Simulation summary

AlBaPdSr in R3m, rhombohedral, (11$\bar{2}$0) surface, 11.0 Å thick film | DFT (r2SCAN) | vacuum work function 2.7 eV
NaCdSb in P4/nmm, neutral Cd-on-Sb antisite, 24-atom cell, from the pure elements | PET-MAD-S 1.6 (machine-learned potential) | formation energy 1.6 eV
BiIn in P4/nmm, tetragonal, Hf$_\text{In}$ defect, 1 out of 16 | optB88-vdW | DOS within ~0.4 eV of E$_F$ 0.333 states/eV per atom
Co$_2$Sc$_3$Zr$_2$, thin film exposing the (001) face, roughly 15 angstroms thick, using the ordered phase's crystallographic axes, outermost scandium atoms replaced by lutetium | hybrid DFT (HSE06) | vacuum work function 2.6 eV